crystal  space group  system  functional  remark  result
TiAl  P4/nmm  uniaxial strain ε = +3% along [110]  RPBE  doubtful  strain energy 3.568 meV atom⁻¹
ordered ZnS0.5Se0.5  P3m1  ε = +1.5% along [11-20], all other strain components zero  PET-OMat-S (machine-learned potential)  -  strain energy 1.592 meV atom⁻¹; uniaxial stress σ (positive in tension) 1.520 GPa